DFT results

bare TiN(100) slab, reaction C4H12NSi* → CH3* + C3H9NSi* at a full inhibitor layer of bis(dimethylamino)dimethylsilane (bound by SiMe2(NMe2)2 → SiC4H12N* + C2H6N*; 1.1 per nm²), lateral cell area: 1.78 nm²; transition-state theory on r2SCAN+rVV10 (remark: this method missed its lab check on layers' densities and losses; the products may lie far above their lowest places; with estimated vibrations); log10 of the reverse rate constant in s⁻¹ (250 °C) 10.4
AlN(0001), with NH2 on three in four of the top Al atoms and NH3 on the rest, carrying the product of Mo(MeCp)(CO)2(NO) → Mo(MeCp)(CO)(NO)* + CO, reaction Mo(MeCp)(CO)(NO)* + H2 → Mo(MeCp)(CO)(NO)(H2) (which leaves the surface), A = 1.00 nm², P = 10 Pa; transition-state theory on rev-vdW-DF2//r2SCAN+rVV10 (remark: not checked against measurements; the polar slab has an unscreened field); log10 of the net rate per site in s⁻¹, ignoring competing reactions (150 °C) -6.0; log10 of the net rate per site in s⁻¹, ignoring competing reactions (250 °C) -4.2; log10 of the net rate per site in s⁻¹, ignoring competing reactions (350 °C) -2.9; log10 of the net rate per site in s⁻¹, ignoring competing reactions (450 °C) -2.0